Al2Sn2S5 (Pna2_1) | DFT (r2SCAN) | theoretical lowest direct energy gap with spin–orbit effects: 2.08 eV
ZnBeTe2 (Pmn21) | r2SCAN+rVV10 | theoretical lowest direct energy gap with spin–orbit effects: 1.95 eV
TlCdCl3 (Pnma) | r2SCAN+rVV10 | theoretical lowest direct energy gap with spin–orbit effects: 3.61 eV
TlF3 (Pnma) | DFT (r2SCAN) | theoretical lowest direct energy gap with spin–orbit effects: 2.04 eV
Sn3As4 (P-43m) | r2SCAN+rVV10 | theoretical lowest direct energy gap with spin–orbit effects: 0.87 eV
ZnIn3AsTe4 (P1) | r2SCAN+rVV10 | theoretical lowest direct energy gap with spin–orbit effects: 0.89 eV